Calculated properties

Task: estimate the rSCAN result for Zr₅Cu₂Al in I4/mmm (remark: doubtful: it includes the strain energy of another functional's geometry).
Answer: formation energy from the elements -0.21 eV/atom

Q: What does PBEsol give for Co₈Mn₃AlGa₄ in Pm-3m?
A: The mean atomic volume is 11.2 Å3/atom.

Q: What does r2SCAN+D3(BJ) give for V₂Pt₃S₆Se₄ in P3m1?
A: The average DOS within approximately ±0.4 eV of the Fermi level is 0.360 states/eV per atom, the DOS spin polarization near EF is 70.00 % and the maximum spin magnetic moment on a single atom is 1.454 Bohr magnetons.

Task: estimate the PBEsol result for Tl₂CuCl₂Br₂ in I4/mmm (+1% (110) biaxial strain).
Answer: average DOS within approximately ±0.2 eV of the Fermi level 0.473 states/eV per atom, strain energy 0.813 meV atom⁻¹ and mean in-plane stress σ∥ (positive = tensile) 0.565 GPa